Formula & Space group & System & Functional & Remark & Result \\
\hline
Cd3 Hg1 S1 Te3 & Cm, No. 8 & - & Stillinger-Weber (force field) & - & volume 31.5 Å³ per atom \\
(11$\bar{2}$0)-oriented As1 Cu1 Ga1 Pt1 surface & P3m1, No. 156 & 5.7 Å film & GGA-PBE & doubtful: it includes the strain energy of another functional's geometry & surface energy 0.88 J/m² \\